Sc3As2Te [C2/m] / r²SCAN / bulk modulus 82 GPa
monoclinic Sc6Ge2PTe3 (010) [C2/m, no. 12], 17.7 Å film / r2SCAN+D3(BJ)-ATM+SOC / work function 4.0 eV